Simulation summary

| formula | space group | system | functional | remark | isotropic ¹¹⁵In hyperfine coupling a [MHz] | axial ¹¹⁵In hyperfine coupling b (A∥ = a + 2b) [MHz] |
|---|---|---|---|---|---|---|
| bixbyite diindium trioxide | Ia-3, no. 206 | molybdenum replacing indium, charge +1, spin 1, on the In site with 6 O at a mean 2.19 Å, about C2 symmetry, nucleus: In with 6 O at 2.17 to 2.26 Å, 3.82 Å from the atom with the most spin, mean of 2 alike | PBEsol on HSE06 geometries | the isotropic part lacks core polarization | 74.3 | 0.68 |